Computed values

Within DFT (LDA), Cd substituting for Zn in Sc4Pd2NiZn (R-3m) (1 in 4) (remark: doubtful: it includes the strain energy of another functional's geometry) is found to have a substitution energy of 0.27 eV. Within MS1, Si_In (site 1 of 3) in ScInN₂ (#6) (site fraction 1/6) (remark: doubtful: it includes the strain energy of another functional's geometry) is found to have a substitution energy of 0.31 eV. Within WC, I_Te in Ag₂ZnSnS₃Te (#1) (site fraction 1/5) (remark: doubtful: it includes the strain energy of another functional's geometry) is found to have a substitution energy of -0.63 eV. Within hybrid DFT (HSE06), Ga_Zn (site 2 of 2) in Zn₃Ta₂O₈ (#15) (site fraction 1/6) is found to have a substitution energy of 1.62 eV. Zn_Al (3-fold site) in PdAl₃ (#11) (site fraction 1/36) was studied in vdW-DF2 (remark: doubtful: it includes the strain energy of another functional's geometry), where its substitution energy equals 0.08 eV. Within PET-MAD-S 1.6 (machine-learned potential), Pb_Pt in L12 TiPt₃ (#221) (site fraction 1/24) is found to have a substitution energy of 2.57 eV. Within DFT-PBEsol, Cd_Al in fluorite-type platinum dialuminide (site fraction 1/16) is found to have a substitution energy of 1.32 eV. F_O in Ti₃SiO (#63) (site fraction 1/6) was studied in DFT-PBEsol, where its substitution energy equals 2.38 eV. Ge_Si (5-fold site) in YIrSi₃ (#107) (site fraction 1/15) was studied in DFT (LDA) (remark: doubtful: it includes the strain energy of another functional's geometry), where its substitution energy equals 0.38 eV. Ge_Si in strontium metasilicate (#221) (site fraction 1/8) was studied in r2SCAN+D3(BJ)-ATM, where its substitution energy equals 2.87 eV. Ni substituting for Au (4-fold site) in BaAu2GaSi (Cmme) (1 in 12) was studied in PET-OMat-S (machine-learned potential), where its substitution energy equals 0.41 eV. Bi_Sn in ZrSnS₂Se₂ (#2) (site fraction 1/4) was studied in rVV10, where its substitution energy equals 0.53 eV.